Computed values

r²SCAN run on LaAu (space group Cmcm), (110) surface finished: electron work function = 3.5 eV